Simulation summary

- orthorhombic silver copper oxide AgCuO4 in Amm2, #38: DFT (PBE) near-Fermi-level density of states (DOS, window half-width ≈ 0.2 eV) 0.705 states/eV per atom
- rhombohedral Hf2ZrGeO8 in R3m, #160: DFT (PBE) E_f -2.81 eV atom⁻¹
- SmPd2Zn2 in I4/mmm: r2SCAN meta-GGA calculated bandgap energy 0.00 eV
- tetragonal ordered Hg0.25Zn0.75S in P-4m2, #115: CHGNet 0.3.0 (machine-learned potential) (remark: without LO-TO splitting) highest optical phonon frequency at Γ 289 1/cm
- trigonal intermetallic Fe3Pd in P-3m1, #164: PET-OMat-S (machine-learned potential) (remark: without LO-TO splitting) highest optical phonon frequency at Γ 271 1/cm
- C14 TaMn2, biaxially strained by +1.6% in the (0001) plane, cell otherwise fixed: CHGNet 0.3.0 (machine-learned potential) (remark: without LO-TO splitting) highest optical phonon frequency at Γ 192 1/cm
- wurtzite MgO, external pressure of 4.5 GPa: PBEsol+D3 electron band mass 0.35 m₀
- monoclinic Hg8SSe3Te4 in C2/m, #12: PET-MAD-S 1.6 (machine-learned potential) modulus of rigidity (Hill average) 15.69 GPa, Young's modulus (Voigt–Reuss–Hill average) 43.08 GPa
- anti-NiAs-type NbN: DFT-LDA near-Fermi-level density of states (DOS, window half-width ≈ 0.2 eV) 0.205 states/eV per atom, ⟨vF⟩ 4.723 10⁵ m/s
- orthorhombic ZnSiN2 in Pna21, #33, external pressure of 10 GPa: PET-OMat-S (machine-learned potential) volume 10.1 Å³/atom
- cubic potassium tantalum selenide KTaSe3 in Pm-3m, #221: DFT (PBE) calculated bandgap energy 0.00 eV
- monoclinic Ga3AlP3As in Cm, #8, (001)-plane biaxial strain: +1.5%: DFT (PBE) maximum distance from P to its first-shell neighbors 2.421 Å, lattice strain perpendicular to the (001) planes -1.020 %
- orthorhombic SrBiO2I in Cmcm, #63, -0.5% axial strain in the [100] direction: DFT (PBEsol) lowest zone-center optical phonon frequency (negative if imaginary) 56.16 1/cm
- rhombohedral NaBrF6 in R-3, #148: DFT (PBEsol) calculated density 3.336 g/cc, average nearest-neighbor distance ⟨dNN⟩ 1.990 Å, length of lattice vector a 7.392 Å, unit-cell parameter c 6.843 Å, ⟨dNN⟩ (Na site, 12-fold coordination) 2.771 Å
- tetragonal strontium nickel germanide SrNi2Ge2 in I4/mmm, #139, +3% axial strain in the [001] direction: revTPSS calculated bandgap energy 0.00 eV; vs experiment: unstrained SrNi2Ge2 (ThCr2Si2 type, I4/mmm): band gap 0 eV (a metal, no gap)
- monoclinic cadmium tin oxide CdSnO3 in C2/m, #12, (001)-plane biaxial strain: -2%: r2SCAN meta-GGA mean in-plane stress (negative in compression) -3.225 GPa
- orthorhombic ordered Sn0.5Si0.5O2 in Cmmm, #65, (001)-plane biaxial strain: -1.5%: rev-vdW-DF2 volume 10.1 Å³/atom
- Bi2ZrWO8 in C2: DFT (PBEsol) (remark: doubtful) electron band mass 0.85 m₀
- monoclinic Ga8P3As3Sb2 in Pm, #6, applied [001]–[010] shear of +1.8%: GFN1-xTB (tight binding) strain energy 0.554 meV per atom, shearing stress 0.403 GPa
- hexagonal gallium selenide GaSe in P-6m2, #187: PBE+D4 lowest zone-center optical phonon frequency (negative if imaginary) 90.03 1/cm
- hexagonal KSrCO3F in P-6m2, #187, +1.5% axial strain in the [0001] direction: r2SCAN meta-GGA electron band mass 0.61 m₀
- trigonal Mg2Zn2Se3Te in P3m1, #156: DFT (PBE) calculated density 4.203 g/cc, average nearest-neighbor distance ⟨dNN⟩ 2.563 Å, length of lattice vector a 4.219 Å, unit-cell parameter c 13.94 Å, ⟨dNN⟩ (Zn site, 4-fold coordination) 2.558 Å
- tetragonal La2Ti2O5Se in P4/mmm, #123: MACE-MPA-0 (machine-learned potential) lowest zone-center optical phonon frequency (negative if imaginary) -109.7 1/cm
- monoclinic HfSi2N4 in P21/m, #11: DFT-LDA (remark: doubtful: it includes the strain energy of another functional's geometry) E_f -1.66 eV atom⁻¹